Within PBE+D3(BJ), trigonal S3Se3Sn2Ti (space group P3m1) is found to have a lattice constant a of 3.657 Å, a lattice constant c of 17.53 Å, a density of 5.057 g/cm³, a mean distance to the nearest neighbour of 2.577 Å, a shortest distance from S to its first shell of neighbours of 2.446 Å and a longest distance from S to its first shell of neighbours of 2.585 Å. cubic La3AlB (lanthanum aluminum boride) (space group Pm-3m) was studied in PBE, where its calculated band gap equals 0.00 eV.